DFT results

Crystal  Symmetry  Functional  Result
KCu₂Cl₄  No. 70  r2SCAN+U+rVV10  cell volume per atom 23.7 A^3/atom
CuCr₄GeS₈  No. 216  r²SCAN  L* 67; CIE a* -7; yellowness (b*) 3; metric chroma C*ab 8
TiRh₂Cu  No. 123  r²SCAN  plasma energy ħω_p 4.01 eV; Fermi-surface rms average of vF 2.79 ×10⁵ m/s; λ × ρ0 9.97 ×10⁻¹⁶ Ω m²; lowest plasma frequency ωp 3.26 eV; maximum Drude plasma frequency 4.33 eV; resistivity–mean free path product along the best axis 8.39 ×10⁻¹⁶ Ω m²
SrAu₅Zn  No. 119  r²SCAN  total DOS at the Fermi energy calculated with SOC 0.33 per eV per atom
LuMn₄Al₈  No. 139  r²SCAN  single-crystal elastic constant C11 243 GPa; single-crystal elastic constant C12 29.9 GPa; single-crystal elastic constant C13 33.5 GPa; single-crystal elastic constant C33 204 GPa; single-crystal elastic constant C44 77.7 GPa; single-crystal elastic constant C66 76.4 GPa
PbBi₂Se₄  No. 166  r2SCAN+rVV10  Se 4p orbital occupancy per atom 4.5; Se 4p-band center vs. VBM (occupied states) -2.41 eV
ScTi₂O₅  No. 9  r2SCAN+U shifted to the HSE06 gap  computed absorption threshold measured from the band-gap energy 0.10 eV; direct optical absorption onset E_onset at 10 μm⁻¹ 1.72 eV; coefficient of direct absorption for 589 nm light 15 per μm; photovoltaic efficiency limit of a 0.5 μm film from direct optical transitions 28.4 %
TiNi₆Cu  No. 123  r²SCAN  interband part of Im ε(ω) at a photon energy of 0.5 eV 63; interband part of Im ε(ω) at a photon energy of 0.75 eV 64; interband part of Im ε(ω) at a photon energy of 1 eV 52; interband part of Im ε(ω) at a photon energy of 1.25 eV 43; interband part of Im ε(ω) at a photon energy of 1.5 eV 42; interband part of Im ε(ω) at a photon energy of 2 eV 36
LaRhPdSb₂  No. 129  r²SCAN  single-crystal elastic constant C11 162 GPa; single-crystal elastic constant C12 76.5 GPa; single-crystal elastic constant C13 93.7 GPa; single-crystal elastic constant C33 161 GPa; single-crystal elastic constant C66 31.5 GPa
Ti₂P  No. 189  r²SCAN  wavelength of the reflectance dip 440 nm; reflectivity at the bottom of the spectral dip 43 %
NbSn₂  No. 180  r²SCAN  formation energy from the elements -0.08 eV per atom
TlPuBr₅  No. 15  r2SCAN+rVV10  dNN(Pu–Br) 2.69 angstrom; dNN(Tl–Br) 3.27 angstrom
LaCdTl  P63/mmc  r²SCAN  worst-axis resistivity scaling figure of merit ρ0 × λ 28.5 ×10⁻¹⁶ Ω m²; transport spin polarization Pt -20 %
HfNbAl6  P4/mmm  r²SCAN  modulus of elasticity in shear 106 GPa; elastic modulus 249 GPa; Poisson's ratio (μ) 0.17; density 5.49 g/cc; B 125 GPa; universal anisotropy index A^U 0.29
PdPt₃In  No. 62  r²SCAN  N_4d(EF) of Pd in states/(eV·Pd atom) 0.94; N_5d(EF) of Pt in states/(eV·Pt atom) 0.92; N_5s(EF) of In in states/(eV·In atom) 0.15; N_5p(EF) of In in states/(eV·In atom) 0.14
Mn4AuAlC2  P-6m2  r²SCAN  average volume of manganese atoms by Bader partitioning 10.4 Å^3; average volume of gold atoms by Bader partitioning 19.7 Å^3; average volume of aluminum atoms by Bader partitioning 14.2 Å^3; average volume of carbon atoms by Bader partitioning 9.6 Å^3